DFT results

Formula	Space group	System	lab value	Method	Surface energy [J/m²]
(11-20) wurtzite zinc telluride surface	-	8.6-Å-thick slab	ZnTe (F-43m): surface energy 0.56 J/m² ((110) face, fracture energy, fracture experiments)	PET-OMat-S (machine-learned potential)	0.20
half-Heusler ScAuSn	F-43m	(110) surface, 6.8 Å film	-	DFT-PBEsol	1.45